Computed values

Crystal, Space group, Case, Theory, Remark, Result
RbCuTe, P4/nmm, -, PBE+D3, -, calculated min. direct gap 0.473 eV
ZrTiH2, Pmmm, -, PBEsol, -, ΔEf -0.51 eV per atom
PtCu2Al, P2/m, -, EAM (force field), doubtful: it relaxed to a cell whose proportions differ from the given one's by over 8%, "modulus of rigidity (Hill average) 35.02 GPa; Young's modulus (Voigt–Reuss–Hill average) 96.16 GPa; polycrystalline Poisson's ratio ν (Hill average) 0.373; longitudinal sound velocity vl (polycrystalline) 3.952 km/s; speed of sound (shear waves, polycrystal) 1.779 km/s; Debye temperature derived from elastic moduli 253.4 K"
Cs6OCl4, R-3c, "+1.6% uniaxial strain along [11-20], other dimensions held", PBEsol, -, E_strain 0.602 meV atom⁻¹; uniaxial stress (tension positive) 0.316 GPa